First-principles data

the complex formation step NH₃ + [Ru(H₂O)₆]³⁺ ⇌ [Ru(NH₃)(H₂O)₅]³⁺ + H₂O in aqueous medium was studied in LC-ωPBE-D3(BJ)/SMD//B3LYP-D4 with no outer waters (remark: the same calculation in ωB97M-V/SMD missed its lab check; the method's mean absolute error on like measurements is 8.8 log units), where its log10 of the binding constant at 25 °C equals 13.3. Within ωB97M-V//PBE0-D3(BJ), gaseous PtI3 is found to have a ground-state spin multiplicity of 2. Within HSE06+D3(BJ), interstitial H near the interface of amorphous HfO2 on monolayer MoS2 (5.9 Å into the amorphous HfO2 from interface 2, bonded to 1 O at charge +1, bonded to 2 Hf at charge -1) (remark: one site in one model; one charge is only metastable; not converged with the cell's size; this method missed its lab check) is found to have a transition level above valence band of monolayer MoS2 (+1/-1) of 3.26 eV, a transition level below conduction band of monolayer MoS2 (+1/-1) of -1.14 eV, a transition level above valence band of amorphous HfO2 (+1/-1) of 4.13 eV and a transition level below conduction band of amorphous HfO2 (+1/-1) of 1.43 eV. CH₃C(CH₃)NCCHN adsorbed on the Al/Co termination of CoAl(110) was studied in RPBE//rev-vdW-DF2 (remark: the same calculation in rev-vdW-DF2 missed its lab check), where its formation energy (against CH4(g), NH3(g) and H2(g)) equals 6.86 eV. Fe on Si's site in Si2N2O in Cmc21 (charge -2, spin 2, about C1 symmetry, nucleus: N with 2 Si at 1.64 Å and 1 Fe at 1.98 Å, 1.98 Å from the atom with the most spin) was studied in HSE, where its net p spin on the atom (in its PAW sphere) equals 0.022 electrons. the sublimation Cu2(C14H25N2O)2(s) → Cu2(C14H25N2O)2(g) (C14H25N2O has SMILES COC(=NC1CCCCC1)[N-]C1CCCCC1) (molecular solid, space group: P21/c, formula units per primitive cell: 2) was studied in rev-vdW-DF2 (remark: this method missed its lab check on differences between like compounds; this functional's sublimation energies depend on the pseudopotentials), where its static sublimation energy (no vibrations) equals 211.5 kJ/mol, its sublimation enthalpy at 298 K equals 208.4 kJ/mol, its energy to separate the crystal into unrelaxed molecules equals 216.9 kJ/mol and its energy change of a free molecule on relaxing from its shape in the crystal equals -5.4 kJ/mol. The etch step *Al + *OH + HF(g) + HF(g) → *Al-F + HF(g) + H2O(g) (HF turning OH into H2O, with a second HF as the proton's relay) on AlN(0001), with OH on three in four of the top Al atoms and H2O on the rest (1.00 nm² cell) was studied in r2SCAN+rVV10 (remark: not checked against measurements; a higher saddle may lie on the way; other bonds change too; the polar slab has an unscreened field; the saddle covers only a later part of the step; the surface is metastable, as it has a lower form), where its activation barrier (from the adsorbed state) equals 0.67 eV, its transition-state energy (relative to the separated reactants) equals -1.05 eV and its overall barrier (largest rise from any state to a later one, desorption included) equals 1.37 eV. Within HSE, a complex of lithium at an interstitial site and substitutional zinc (Liᵢ–Zn_Si) in diamond cubic silicon (minimum-energy configuration at every charge state) is found to have a lowest principal value of the elastic dipole (positive if it expands the crystal) (charge -1, Fermi level at the valence band top) of 4.1 eV, a middle principal value of the elastic dipole (positive if it expands the crystal) (charge -1, Fermi level at the valence band top) of 4.1 eV and a highest principal value of the elastic dipole (positive if it expands the crystal) (charge -1, Fermi level at the valence band top) of 5.6 eV.